DFT results

[PBEsol] GaSe (space group P-6m2), Ti substituting for Ga (site 1 of 2), 1 in 16: net spin moment of the cell = 1 μB, largest spin moment on one atom = 0.650 μB
[HISS] CoSeBr (space group Pmmn), atomically thin sheet, 1-layer-thick film: calculated band gap = 0.00 eV